nickel orthogermanate in I41/amd, Fe incorporated on the Ni sublattice (Fe_{Ni}), substitution level 1/8; GGA-PBEsol; total spin moment per cell 18 μB; largest local spin magnetic moment μ_spin 3.687 μB
sodium hexafluoroscandate(001) in P21/c, 4.1 Å thick layer; r2SCAN+D3(BJ); VBM depth below vacuum 7.5 eV
NiAl3 in Pnma, (001) surface, 12.0 Å film; GGA-PBEsol; surface energy per unit area 1.5 J/m²
Cd1 Se5 Sn4, (001)-oriented film, parent-cubic {100} orientation, with a thickness of about 15 Å; HSE06 hybrid DFT; theoretical E_gap 0.0 eV